DFT results

[CCSD(T)//ωB97X-D3(BJ)] gaseous BF3(OMe2), name: (dimethyl ether)trifluoroboron (remark: not checked against measurements): vertical ionization energy = 12.39 eV, adiabatic ionisation energy (cation relaxes to weakly associated fragments) = 10.36 eV, EA_ad (anion is a loosely bound fragment complex) = 0.95 eV, VDE (fragmented anion, loosely held together) = 5.57 eV
[BEEF-vdW on rev-vdW-DF2 geometries] bare Mo(110), ordered monolayer of the phosphonic acid C10H6F17O3P (R-PO(OH)2 → RPO3H* + ½ H2, R = 1H,1H,2H,2H-perfluorodecyl), 3.58 molecules per nm², 1 per cell (remark: this kind of calculation missed its lab check; such changes were mostly too negative): work function change upon coating = -0.18 eV
[transition-state theory on r2SCAN+rVV10] clean copper (111) surface, reaction Hf(NMe2)4 → C8H23HfN4* + H* (by C-H scission; Hf(NMe2)4 = tetrakis(dimethylamido)hafnium) at a full inhibitor layer of hexanethiol (bound by HexSH → C6H13S* + ½ H2; 6.1 per nm²), cell footprint 1.48 nm², gas pressure set to 10 Pa (remark: not checked against measurements; a surface atom is drawn up, over an unknown barrier; an inhibitor lifts off the surface, over an unknown barrier; from a constrained structure, not a true saddle; includes a rearrangement of the surface; with estimated vibrations): log10 of the attempt frequency for reaction from the adsorbed state in s⁻¹ at 250 °C = 9.9, common logarithm of the forward reaction rate coefficient (per second, from the adsorbed state) at 250 °C = -32.2
[HSE06 on r2SCAN geometries] amorphous 4:2:3 indium-gallium-zinc oxide, O atom (bonded to 3 In at 2.08 to 2.16 Å), undefected host, quenched structure no. 3 (remark: such values missed their lab check; a learned potential made the glass; the sign means little, as η is near 1): NQCC C_Q for ¹⁷O = 4.03 MHz
[ωB97X-D3(BJ)] gaseous B(NH2)⁺, doublet, cation of: amidoboron: net Hirshfeld charge on the B atom = 0.67 e, total Hirshfeld charge of the coordinated NH2 group = 0.33 e, Hirshfeld spin density on B = 0.96, Hirshfeld spin on NH2 = 0.04
[scalar-relativistic MP2] isolated system of one neutral hydrogen atom and one neutral fluorine atom, lowest electronic state found, classical scattering, repulsive part of the potential, vs. center-of-mass energy (remark: not checked against measurements): momentum-transport cross section for collisions at 100 eV = 0.362 Å², momentum-transport cross section for collisions at 300 eV = 0.156 Å², momentum-transport cross section for collisions at 1000 eV = 0.0423 Å²
[r²SCAN] the (112)[1-10] symmetric tilt grain boundary in C11b WSi2: nearest-neighbor Si-Si distance (shortest) = 2.24 Å, minimum Si-W distance = 2.46 Å, nearest-neighbor W-W distance (shortest) = 3.16 Å
[r2SCAN+rVV10//rev-vdW-DF2] cyclo[C(CHCH)CHCHCHCH](ads) on Ni(111) (remark: the same calculation in rev-vdW-DF2 missed its lab check): formation energy with CH4(g) and H2(g) as reference states = 7.14 eV
[r²SCAN] tetragonal (P42/nmc) HfO2 with Er on 6.25% of the cation sites and compensating vacancies on 1.56% of the O sites, clamped to the polar phase's (111) plane at 0% biaxial strain, in its own lowest orientation, one quasi-random Hf30Er2O63 cell (remark: the same calculation in r2SCAN+rVV10 missed its lab check; the tetragonal cell is distorted, and is tetragonal only on average): mean static k value at fixed strain = 36.1, clamped out-of-plane static dielectric constant, with the fourfold axis tilted about 55° from the normal = 31.2, lowest eigenvalue of the clamped static dielectric tensor = 21.2, middle eigenvalue of the static dielectric tensor at fixed strain = 34.7, highest principal component of the static clamped-strain permittivity = 52.6
[r2SCAN+rVV10] hydroxylated m-HfO2(-111) (2.3 terminal OH and 2.3 μ-OH per nm²), band of the rock of CH3 bonded to N (the highest in wavenumber of 3 such; one mode per cell) at the reacting site after the step O-H* + SiMe2(NMe2)2 → O-SiMe2(NMe2)* + HNMe2, A_cell = 1.3 nm² (remark: such values missed their lab check in r2SCAN+rVV10; the product may have lower forms): harmonic vibrational frequency = 1241 cm⁻¹
[CCSD(T)//ωB97X-D3(BJ)] gas-phase ion-pair formation e⁻ + ZnMe(OiPr) → ZnMe⁻ + OiPr⁺ (rearranged) + e⁻ (remark: not checked against measurements): thermochemical reaction threshold ΔE(0 K) = 8.86 eV
[transition-state theory on optB88-vdW//r2SCAN+rVV10 (no better than guessing on published processes)] pristine Ru(0001) against a methylated amorphous SiO2 model of SiOCH bearing 2.8 Si-CH3 and 1.4 OH groups per nm², initial uptake of bis(cyclopentadienyl)ruthenium with no inhibitor, precursor partial pressure 10 Pa (remark: r2SCAN+rVV10 missed its lab check on sticking probabilities; first steps on ideal surfaces, not a film's selectivity; one patch of a glass that a learned potential made; the slab may have a lower form; this approach missed its lab check on selectivity; uptake on Ru(0001) may be too high; uptake on SiOCH may be too low): base-10 logarithm of the uptake rate on Ru(0001) relative to SiOCH at 150 °C = 19.1, base-10 logarithm of the uptake rate on Ru(0001) relative to SiOCH at 250 °C = 15.3, base-10 logarithm of the uptake rate on Ru(0001) relative to SiOCH at 350 °C = 12.9
[HSE06 on r2SCAN geometries] amorphous In-Ga-Zn oxide (In:Ga:Zn = 1:4:1), O atom (bonded to 2 In and 1 Ga; 2.82 Å from the defect) at an O vacancy holding one H (charge +1; as H on metal; the missing O was bonded to 1 In and 2 Ga; nearest metals Ga at 1.7 Å, Ga at 1.9 Å, In at 2.2 Å, Ga at 3.4 Å and In at 3.4 Å) (remark: such values missed their lab check; a learned potential made the glass): NQCC C_Q for ¹⁷O = 5.21 MHz
[r2SCAN+rVV10//rev-vdW-DF2] HCHO(ads) on NbSi2(10-12) with Si termination (remark: the same calculation in rev-vdW-DF2 missed its lab check; the surface itself rearranges): surface binding energy of the adsorbate, Eb (negative if bound) = -2.11 eV, E_f [CH4(g)/H2O(g)/H2(g) reference] = 0.50 eV
[PBEsol on r2SCAN+rVV10 geometries] perovskite-phase SrHfO3 with Nb occupying 1 of the Hf sites and N occupying 1 of the O sites in 8 formula units, lowest-energy configuration found, zero stress, space group P1, pseudocubic axes with a ≤ b ≤ c (remark: not checked against measurements): mean Born effective charge Z*aa of Sr = 2.48 e, mean Born effective charge Z*bb of Sr = 2.53 e, mean Sr Born charge Z* parallel to the c axis = 2.52 e, mean Born effective charge Z*aa of Hf = 5.83 e, mean Born effective charge Z*bb of Hf = 5.81 e, mean Hf Born charge Z* parallel to the c axis = 5.87 e
[r2SCAN+rVV10] La2O3(0001) (hexagonal, hydroxylated, 10.0 OH/nm²), reaction SiMe3(NMe2) → SiMe3* + NMe2* (with further changes of bonds; SiMe3(NMe2) = (dimethylamino)trimethylsilane), slab cell with a surface area of 1.20 nm² (remark: other bonds change too; the slab has a lower form; the surface has many forms, and lower ones may exist): r(Si–O) for the bond formed, product structure = 1.62 Å, r(N–La) for the bond formed, product structure = 2.85 Å
[r2SCAN+rVV10] freestanding (101)-oriented tetragonal ZrO2 (P42/nmc) thin film with a thickness of 5 cation layers, orientation given for a 3.6 × 3.6 × 5.2 Å bulk cell, top and bottom each with 2 × (O exchanged for 2 F) per 45 Å² (remark: not checked against measurements; the k-mesh can miss a band edge): ionisation potential averaged over the two faces = 9.15 eV, depth of the conduction band minimum below the vacuum level, averaged over both faces = 4.36 eV, calculated energy gap (counting any surface states) = 4.79 eV
[r²SCAN] low-density a-InGaZnO4 (ρ = 4.75 g/cm³), H atom (no metal; nearest O at 2.91 and 3.33 Å; H at 0.747 Å) at an O vacancy holding two H (charge +1; as H2; the missing O was bonded to 1 Ga and 2 Zn; nearest metals Ga at 1.8 Å, Zn at 2.6 Å, Zn at 2.8 Å, In at 3.1 Å and Ga at 3.7 Å) (remark: a learned potential made the glass; the structure isn't a minimum in HSE06; this form is never the stable one in HSE06): atomic s spin population ρs in the PAW sphere = 0.001 electrons
[ωB97M-V/SMD//B3LYP-D4] Si-O bond hydrolysis (Al silicate cluster: Si(OH)3-OAl(OH)2(H2O), acid: H3O⁺, solvent: water), with 3 extra explicit water molecules and 1 M etchant, via an associative route (remark: this method missed its lab check; in ωB97M-V/SMD it lies below a neighboring minimum, so is no barrier from that side; includes the metal's uptake of water; the metal may hold too few waters; forms with a further bridge, which can be much lower, were left out): relative Gibbs free energy of TS1 (Si-O bond forming and 2 H transfers, 25 °C, separated reactants set to zero) = 44.8 kJ mol⁻¹
[BEEF-vdW + harmonic transition-state theory on rescaled rev-vdW-DF2 geometries and vibrations] N in-diffusion at Si-terminated tetragonal MoSi2(112), from the most stable adsorbed state of N to its most stable absorbed state at depth ≤ 2.15 Å, at 1.2 atoms/nm² (remark: not checked against measurements): log₁₀(k/s⁻¹) at 200 °C = -10.8, log₁₀(k/s⁻¹) at 300 °C = -6.6, log₁₀(k/s⁻¹) at 400 °C = -3.7
[r2SCAN+rVV10] (Mg, Nb) co-doped monoclinic ZrO2 (P21/c) with 3.12% Mg and 6.25% Nb on the cation sites, relaxed lattice parameters and positions (zero stress), one Zr29Nb2MgO64 SQS, no configurational averaging: mean static k value at fixed strain = 20.7, lowest eigenvalue of the clamped static dielectric tensor = 16.6, middle eigenvalue of the static dielectric tensor at fixed strain = 21.9, highest principal component of the static clamped-strain permittivity = 23.5
[ωB97X-D3(BJ)] gaseous Mg(OAc)2, name: bis(acetato)magnesium: r(Mg-O) (center to ligand) = 2.006 Å, min ∠O-Mg-O = 67 deg, largest O–Mg–O bond angle = 135 deg
[HSE] an adatom of W on free-standing monolayer 2H-MoSe2: q at EF = E_VBM + Eg/2 = 0.00 e, q_max (stable charge states) = 1 e, most negative thermodynamically stable charge = -1 e
[HSE06-D3(BJ)//r2SCAN+rVV10] Mo(CO)6-treated amorphous Ta2O5 (4.7 OH/nm², Mo(CO)5 adsorbed, CO released), reaction Mo(CO)5* + H2 → Mo(CO)4(H2)* + CO, slab cell with a surface area of 1.27 nm² (remark: not checked against measurements; one patch of a glass that a learned potential made; the ligand could probably leave far faster unaided; the reference surface relaxed to a lower form; the saddle may be that of another motion; the slab has a lower form): ΔETS (vs. separated reactants) = 0.86 eV
[CCSD(T)//ωB97X-D3(BJ)] Fe(CO)3⁻ formation from gaseous Fe(CO)4 by electron-induced dipolar dissociation with loss of CO⁺ (remark: not checked against measurements; a ground state's spin is unsure; spin-contaminated): thermochemical reaction threshold ΔE(0 K) = 13.85 eV
[PBEsol ΔSCF on r2SCAN+rVV10 geometries] clean Si(100)-p(2×2) surface with asymmetric dimers, P atom (bonded to 3 H, and to Si of the surface) of intact adsorbed PH3, θ = 0.85 nm⁻² (remark: not checked against measurements): shift in P 2p3/2 core ionisation energy relative to phosphorus attached to 3 H in PH3 gas = -0.29 eV
[GGA-PBEsol] tetragonal (P42/nmc) ZrO2 with Ba on 6.25% of the cation sites and compensating vacancies on 3.12% of the O sites, clamped to the polar phase's (111) plane at +2% biaxial strain, in its own lowest orientation, one quasi-random Zr30Ba2O62 cell (remark: the same calculation in r2SCAN+rVV10 missed its lab check; the tetragonal cell is distorted, and is tetragonal only on average): mean static k value at fixed strain = 37.9, clamped out-of-plane static dielectric constant, with the fourfold axis tilted about 55° from the normal = 29.3, lowest eigenvalue of the clamped static dielectric tensor = 27.5, middle eigenvalue of the static dielectric tensor at fixed strain = 35.5, highest principal component of the static clamped-strain permittivity = 50.8
[LAK on r2SCAN geometries] amorphous In-Ga-O with In:Ga = 3:1, In atom (bonded to 5 O; 2.29 Å from the defect) at an O vacancy (charge +2; the missing O was bonded to 1 In and 2 Ga; nearest metals Ga at 2.1 Å, In at 2.3 Å, Ga at 2.8 Å, In at 3.4 Å and Ga at 3.4 Å) (remark: such values missed their lab check, which had only other elements; a learned potential made the glass; includes a lasting rearrangement of the glass): ¹¹⁵In nuclear quadrupole coupling constant (C_Q) = 183 MHz
[HSE06 on r2SCAN+rVV10 geometries] wurtzite AlN with Sc on 16.7% of the cation sites, (0001) film at +2% biaxial strain, one quasi-random Al40Sc8N48 cell, lowest unconstrained path found for polarization reversal in 48 formula units: calculated energy gap (at the transition state) = 4.26 eV
[HSE06 on r2SCAN+rVV10 geometries] Ba-doped m-ZrO2 (P21/c), 3.12 cat% Ba, with 1.56% compensating O vacancies, epitaxially strained to the (001) plane of the polar phase at 0% biaxial strain, in its own lowest-energy orientation, single Zr31BaO63 SQS (remark: not checked against measurements): calculated energy gap (counting any defect levels) = 5.29 eV
[ωB97M-V//ωB97X-D3(BJ)] gas-phase dissociative electron attachment e⁻ + Ru(EtCp)(CO) → Ru(EtCp)⁻ + CO (remark: not checked against measurements; a ground state's spin is unsure): thermochemical reaction threshold ΔE(0 K) = 1.84 eV
[optB88-vdW//rev-vdW-DF2] an adlayer of OH on Ir(111), 1.03 nm² cell (remark: at best metastable in rev-vdW-DF2; lies above a mixture of thinner and denser layers in rev-vdW-DF2): mean formation energy per adsorbate at 3.9 per nm², against H2O(g) and H2(g) = -0.02 eV, mean formation energy per adsorbate at 9.7 per nm², against H2O(g) and H2(g) = -0.05 eV